Calculated properties

CH2CHCHCH2 overlayer on Ru(10-11), 0.93 nm² cell
functional: r2SCAN+rVV10//rev-vdW-DF2
integral adsorption energy per adsorbate at 1.1 nm⁻² (negative if bound): -3.19 eV
integral adsorption energy per adsorbate at 2.2 nm⁻² (negative if bound): -3.07 eV
integral adsorption energy per adsorbate at 3.2 nm⁻² (negative if bound): -2.84 eV
integral adsorption energy per adsorbate at 4.3 nm⁻² (negative if bound): -2.15 eV